A nanosheet of 1T'-molybdenum ditelluride (2 layers) was studied in LDA, where its density of states within about 0.2 eV of the Fermi level equals 0.313 states/eV per atom.
Within PBEsol, GaTlPAs (P3m1, trigonal) (remark: doubtful) is found to have a density of states within about 0.2 eV of the Fermi level of 0.044 states/eV per atom.
VInSe4 (P2/m, monoclinic) was studied in LDA, where its density of states within about 0.2 eV of the Fermi level equals 0.588 states/eV per atom and its largest spin moment on one atom equals 0.000 μB.
Within PBEsol, the (11-20) face of NiPdCo (P3m1, trigonal) (3.9 Å film) is found to have a density of states within about 0.2 eV of the Fermi level of 1.394 states/eV per atom, a spin polarisation near the Fermi level of -73.85 % and a largest spin moment on one atom of 2.009 μB.
The (110) face of L21 AlRu2Nb (8.7 Å film) was studied in LDA, where its density of states within about 0.2 eV of the Fermi level equals 0.589 states/eV per atom.
The (11-20) face of Hf4C3N (R-3m, rhombohedral) (8.1 Å film) was studied in PBEsol, where its density of states within about 0.2 eV of the Fermi level equals 0.281 states/eV per atom.
The (11-20) surface of hcp Y (P63/mmc) (9.0 Å film) was studied in PBEsol, where its density of states within about 0.2 eV of the Fermi level equals 1.973 states/eV per atom.
Within PBE+D3(BJ), a nanosheet of Co3CrO8 (R-3m, rhombohedral) (2 layers) is found to have a density of states within about 0.2 eV of the Fermi level of 0.760 states/eV per atom and a largest spin moment on one atom of 1.362 μB.
Within PBEsol, a film, in (110) orientation, of GaFe3 (about 8 Å thick) is found to have a density of states within about 0.2 eV of the Fermi level of 0.948 states/eV per atom, a spin polarisation near the Fermi level of -40.22 % and a largest spin moment on one atom of 2.466 μB.
The (100) face of MoTiSi2 (Pmn2_1, orthorhombic) (7.9 Å film) was studied in LDA, where its density of states within about 0.2 eV of the Fermi level equals 0.751 states/eV per atom.
Within RPBE, the (11-20) surface of Cu4Al3 (R-3m) (6.7 Å film) is found to have a density of states within about 0.2 eV of the Fermi level of 0.330 states/eV per atom.
Within PBE, the (001) face of WCoP (Pnma, orthorhombic) (13.4 Å film) is found to have a density of states within about 0.2 eV of the Fermi level of 0.671 states/eV per atom.
A (001) film of NiGe (about 9 Å thick) was studied in PBE (remark: doubtful), where its density of states within about 0.2 eV of the Fermi level equals 0.483 states/eV per atom.
The (110) face of Ru2NbTi (Fm-3m, cubic) (6.6 Å film) was studied in r²SCAN (remark: doubtful), where its density of states within about 0.2 eV of the Fermi level equals 0.613 states/eV per atom.
Within PBEsol, the (010) face of NiPdSi2 (P2_1/m, monoclinic) (10.2 Å film) is found to have a density of states within about 0.2 eV of the Fermi level of 0.376 states/eV per atom.
Within WC, the (001) surface of NiSi (Pmmn) (18.7 Å film) is found to have a density of states within about 0.2 eV of the Fermi level of 0.362 states/eV per atom.
Within BLYP, the (001) face of B1 lanthanum monoselenide (18.3 Å film) is found to have a density of states within about 0.2 eV of the Fermi level of 0.673 states/eV per atom.
The (100) face of beta-MgAgSb (8.9 Å film) was studied in PBE+D3, where its density of states within about 0.2 eV of the Fermi level equals 0.172 states/eV per atom.
Within r²SCAN, NiCu5 (C2/m) is found to have a density of states within about 0.2 eV of the Fermi level of 0.422 states/eV per atom.
Within LDA, the (11-20) face of SnNiSb2 (R3m, rhombohedral) (6.3 Å film) is found to have a density of states within about 0.2 eV of the Fermi level of 0.706 states/eV per atom.
Within PBEsol, W4Nb (I4/mmm, tetragonal) is found to have a density of states within about 0.2 eV of the Fermi level of 0.340 states/eV per atom, a shear modulus (Hill average) of 139.9 GPa, a Young's modulus (Hill average) of 362.7 GPa, an elastic constant C11 of 511.8 GPa, an elastic constant C12 of 193.0 GPa and an elastic constant C13 of 189.1 GPa.
Within PBEsol, the (111) face of MnCo3 (Pm-3m, cubic) (7.9 Å film) (remark: doubtful) is found to have a density of states within about 0.2 eV of the Fermi level of 1.790 states/eV per atom.
A sheet of NbWS4 (Cm) (2 layers) was studied in optB88-vdW, where its density of states within about 0.2 eV of the Fermi level equals 0.464 states/eV per atom.
The (111) surface of Pd3Li (Pm-3m) (9.0 Å film) was studied in LDA, where its density of states within about 0.2 eV of the Fermi level equals 1.120 states/eV per atom.